{"formula": "Zr₃In", "case": "(0001)-oriented film, thickness ≈ 10 Å, Al substituted for the outermost In", "xc": "HISS", "work function [eV]": 4.0}